Calculated properties

We ran GGA-PBEsol on K2SnBr4 [C2/m] and found that its conduction-band effective mass is 0.59 m_e.
When Va(O)^{0} (site 2 of 2) in TiVO3 [No. 155] (40-atom cell) is calculated with HSE, the calculated largest eigenvalue gap in the neighborhood of the Fermi level is 1.110 eV, the calculated electronic gap between occupied and empty levels is 1.110 eV, the M_tot per cell is 0.000 Bohr magnetons and the largest single-site spin moment (m_max) is 2.089 Bohr magnetons.
We ran HSE12s on the (010) face of barium orthosilicate [No. 11] (11.4 Å film) and found that its ionization energy is 6.42 eV.
We ran GGA-PBEsol on Se(S) in titanium disulfide [No. 141] (1 in 32) and found that its lattice parameter a is 6.809 Å, its c lattice constant is 9.618 Å, its doped-site bond distance d_avg, averaged over the 3 nearest neighbours is 2.540 Å and its relative variation of the volume per atom is 0.433 %.
We ran SevenNet-0 (machine-learned potential) on Sr2Sb2Te [I4/mmm] and found that its bulk elastic modulus is 32 GPa.
When the (010) face of Mg4La2PtAg [No. 38] (6.6 Å film) is calculated with r2SCAN+SOC (remark: doubtful: it includes the strain energy of another functional's geometry), the surface formation energy is 0.97 J/m^2.
We ran r²SCAN on the (100) face of Ti3Ru4Al [No. 139] (6.4 Å film) and found that its work function φ is 4.62 eV.
When Ag(Ru) in TaMoRu3Pt3 [No. 187] (1 in 9) is calculated with HSE, the D(E) averaged from about 0.4 eV below to about 0.4 eV above EF is 0.457 states/eV per atom.
We ran r²SCAN on the (001) face of Sr2AlO4 [No. 139] (18.7 Å film) and found that its mean nearest-neighbor separation is 2.090 Å, its film thickness t from the outermost nuclear positions is 16.37 Å and its smallest interatomic separation is 1.893 Å.
We ran r²SCAN on a neutral Se vacancy (next to 1 Ti and 2 Zr) in a sheet of ZrTi2Se6 (27-atom cell) and found that its thickness d from the bottommost to the topmost atom is 3.224 Å, its mean radial displacement of the defect's first coordination shell (positive outward) is 0.312 Å and its maximum host-atom displacement is 0.347 Å.
We ran r²SCAN on Zn(Ga)^{0} (site 1 of 5) in Ca2ZnGa7 [No. 115] (30-atom cell, from the pure elements) and found that its E_f is 0.00 eV.
We ran r²SCAN on the (0001) face of NiSnSb [No. 166] (21.1 Å film) and found that its work function φ is 4.64 eV.
We ran HISS on a (100) slab of TaCo2Ni (about 9 Å thick, with Cu for the outermost Co) and found that its D(E) averaged from about 0.2 eV below to about 0.2 eV above EF is 0.369 states/eV per atom, its spin polarisation in the vicinity of the Fermi level is -8.28 % and its largest single-site spin moment (m_max) is 1.849 Bohr magnetons.
We ran HSE on Zn(Cu) in stannite-type Cu2HgGeS4 (1 in 8) (remark: doubtful: it includes the strain energy of another functional's geometry) and found that its substitution energy is 0.39 eV.
We ran PET-OMat-S (machine-learned potential) on the (101) face of MoRh3Zn2 [No. 123] (10.9 Å film) and found that its surface formation energy is 1.96 J/m^2.
We ran HSEsol on Ti6Ga2O [No. 225] and found that its calculated largest eigenvalue gap in the neighborhood of the Fermi level is 0.315 eV and its calculated electronic gap between occupied and empty levels is 0.315 eV.
When the (110) surface of Sc6S5 [C2/m] (5.2 Å film) is calculated with HSE, the work function φ is 2.91 eV.
We ran HISS+SOC on the (11-20) face of PbAl2ZrO6 [No. 164] (6.9 Å film) and found that its electron affinity χ is 2.30 eV.
When KMgSbCl6 [No. 149] is calculated with r²SCAN, the elastic constant C44 is 7.89 GPa, the ν (Hill average) is 0.323, the isotropic aggregate VP is 3.267 km s⁻¹, the speed of sound (shear waves, polycrystal) is 1.669 km s⁻¹ and the Debye temperature from elastic wave velocities is 179.7 K.
We ran PET-MAD-S 1.6 (machine-learned potential) on W(Nb) (12-fold site) in Nb5Se4 [No. 87] (1 in 15) and found that its substitution energy is 1.25 eV.
We ran HSE06+D3 on a 2D form of ordered InSe0.75S0.25 [No. 6] (1 layer) and found that its energy of cleavage is 0.19 J/m^2.
When Pd6InBi2 [No. 189] is calculated with GGA-PBEsol, the bulk elastic modulus is 138 GPa.
When a (100) slab of Ba2Cu2O3 (about 13 Å thick (on the ordered crystal's own axes)) is calculated with GGA-PBEsol, the calculated band gap is 1.72 eV.
We ran HISS on TiFe3Al2 [No. 123] and found that its D(E) averaged from about 0.2 eV below to about 0.2 eV above EF is 0.156 states/eV per atom, its spin polarisation in the vicinity of the Fermi level is -4.66 % and its largest single-site spin moment (m_max) is 2.575 Bohr magnetons.
We ran r2SCAN+rVV10 on tetragonal silicon disulfide and found that its calculated largest eigenvalue gap in the neighborhood of the Fermi level is 3.327 eV and its calculated electronic gap between occupied and empty levels is 3.327 eV.
We ran PET-MAD-S 1.6 (machine-learned potential) on ordered Sr0.5Ca0.5Te2 [No. 125] and found that its Hill-averaged shear modulus GH is 20.37 GPa, its aggregate Young's modulus Y (VRH) is 51.50 GPa, its elastic constant C11 is 60.29 GPa, its elastic constant C12 is 42.65 GPa, its elastic constant C13 is 18.31 GPa and its elastic constant C33 is 54.88 GPa.
We ran PBEsol+DMFT on Br(O) (4-fold site) in fergusonite yttrium niobate [No. 15] (1 in 16) and found that its largest persistent d-electron local moment in the paramagnet is 0.826 Bohr magnetons and its largest equal-time local magnetic moment of any d shell is 1.515 Bohr magnetons.
When the (100) face of RhCo2Ni [No. 139] (5.4 Å film) is calculated with vdW-DF2, the net magnetization is 1.32 Bohr magnetons per atom.
We ran r²SCAN on the (100) face of Ca2Mg5Y [No. 139] (13.3 Å film) (remark: doubtful) and found that its D(E) averaged from about 0.2 eV below to about 0.2 eV above EF is 0.665 states/eV per atom.
When Ti7PtAg4 [C2/m] is calculated with GGA-PBEsol, the ρ is 8.255 g cm⁻³, the mean nearest-neighbor separation is 2.696 Å, the lattice parameter a is 8.266 Å, the b lattice parameter is 8.409 Å, the c lattice constant is 5.946 Å and the lattice angle β of the conventional cell is 110.6 °.
When Cl(Br) in PdSe6Br2 [No. 2] (1 in 6) is calculated with LDA (remark: doubtful: it includes the strain energy of another functional's geometry), the substitution energy is -0.02 eV.
We ran rSCAN on AgCu2Al [No. 6] and found that its D(E) averaged from about 0.4 eV below to about 0.4 eV above EF is 0.268 states/eV per atom.